First-principles data

Task: estimate the r2SCAN result for Os migration by the vacancy mechanism in RuTi (Pm-3m) (on Ti's site, paired with a vacancy of Ti).
Answer: Bader charge of Os (at the transition state) -1.61 e, magnetic moment of Os (at the transition state) 0 μB, relaxation volume (at the transition state) -1.4 Å³, shortest Os-Ti distance (at the transition state) 2.40 Å and shortest Os-Ru distance (at the transition state) 2.59 Å

Task: estimate the r2SCAN result for an Os dopant on a Ti site (Os_Ti) in Ti2CN (I41/amd, #141) (an ordered alloy).
Answer: Bader charge of Os 0.97 e, magnetic moment of Os 0 μB, relaxation volume 0.2 Å³, shortest Os-C distance 2.06 Å and shortest Os-N distance 2.16 Å